Computed values

Task: estimate the r²SCAN result for orthorhombic BiHf$_{23}$O$_{48}$ (F222, No. 22).
Answer: volume 11.2 Å³/atom

Q: What does r²SCAN give for triclinic Cs$_{11}$Sb$_3$O$_{12}$(O$_2$) (P1, No. 1) (spin-restricted)?
A: The energy of formation is -1.60 eV/atom.

Q: What does HSE give for orthorhombic Na$_4$Ag$_2$MnCl$_8$ (Pmmm, No. 47)?
A: The theoretical band gap is 3.58 eV.

Task: estimate the r²SCAN result for triclinic Ti$_{30}$WMo$_6$N$_{39}$ (P1, No. 1).
Answer: bulk modulus 290 GPa

Q: What does r²SCAN give for the tetragonal Ta$_2$Co$_2$AlGe(210) surface (P$\bar{4}$m2, No. 115)?
A: The work function is 4.26 eV.

Q: What does r²SCAN give for HfZr3CN3 (Pm-3m)?
A: The volume is 12.2 Å³/atom.

Q: What does r²SCAN+rVV10 give for the triclinic LiGdHg$_6$Cd$_4$Te$_4$Se$_8$(110) surface (P1, No. 1)?
A: The surface energy is 0.31 J/m2.

Q: What does r²SCAN give for LaAlF6 (R-3m)?
A: The energy of formation is -4.15 eV/atom.

Task: estimate the r²SCAN result for the tetragonal cadmium oxyorthosilicate(101) surface (P4/nmm, No. 129) (remark: may be polar).
Answer: surface energy 1.51 J/m2

Task: estimate the r²SCAN result for orthorhombic CsTi$_3$O$_5$ (Cmcm, No. 63).
Answer: energy of formation -2.86 eV/atom

Task: estimate the HSE result for SrHgO2 (R-3m).
Answer: theoretical band gap 4.02 eV

Task: estimate the r²SCAN result for ZrAsN (Cmcm).
Answer: bulk modulus 106 GPa

Task: estimate the HSE result for maleevite (BaSi$_2$B$_2$O$_8$).
Answer: theoretical least direct gap 7.54 eV

Q: What does HSE give for Ni3ZnC (Pm-3m)?
A: The theoretical band gap is 0.00 eV.

Q: What does HSE give for ZnTiO3 (Imma)?
A: The theoretical band gap is 4.06 eV.
In the lab, ZnTiO3 (R-3) shows a band gap of 3.06 eV.

Q: What does r²SCAN give for triclinic SrPb$_2$NdGaTi$_3$O$_{12}$ (P1, No. 1)?
A: The shear modulus is 50 GPa and the Young's modulus is 125 GPa.